DFT results

K$_2$CdGeTe$_4$ (space group I$\bar{4}$2m, No. 121) | DFT (PBEsol) | volume: 31.9 Å³ per atom
NiPt$_5$Zn$_4$ (space group P4/mmm, No. 123) | rVV10 | volume: 14.7 Å³ per atom
Nb5Cd (space group Cmmm) | DFT-LDA | volume: 17.6 Å³ per atom
SnH$_3$BCl$_5$NSi (space group P2$_1$/m, No. 11) | r2SCAN+D3(BJ) | volume: 21.2 Å³ per atom